With r²SCAN+rVV10, we obtain for the (133) surface of NbMo5 (Cmmm) a work function of 4.04 eV. With DFT (r2SCAN), we obtain for TcCo2In4(001) (P4/mmm, No. 123) a work function of 3.81 eV. Calculations on Ag6VF12(21-31) (R-3, No. 148) with DFT (r2SCAN) yield a work function of 6.29 eV. With r²SCAN+rVV10, we obtain for PrGaTe2(111) (Cmcm, No. 63) a work function of 3.49 eV. Calculations on ScNi2Ge(331) (Fm-3m, No. 225) (no spin) with DFT (r2SCAN) yield a work function of 3.61 eV. Calculations on Sc6S5(10-1) (C2/m, No. 12) with DFT (r2SCAN) yield a work function of 2.80 eV. With r²SCAN+rVV10, we obtain for LuPdGa2(041) (Cmcm, No. 63) a work function of 4.06 eV. Calculations on ErNi4As2(211) (P42/mnm, No. 136) (no spin) with DFT (r2SCAN) yield a work function of 4.31 eV.